{"formula": "Zr2SnO2", "sg": "I4/mmm", "xc": "PBEsol", "crystal density [g/cc]": 7.53, "decomposition energy (negative if stable) [meV/atom]": 256, "density of states at the Fermi energy [per eV per atom]": 0.74}
{"formula": "CeSmN₂ (cerium samarium nitride)", "sg": "R3̄m", "xc": "r2SCAN", "remark": "4f moments left out; the magnetic order is undecided", "highest magnetic moment on any atom [μB]": 0.56, "μ0M [T]": 0.12, "magnitude of the spin polarisation of the Fermi-level density of states [%]": 66, "FM stabilisation energy against the most favourable competing order [meV per magnetic atom]": 0.0}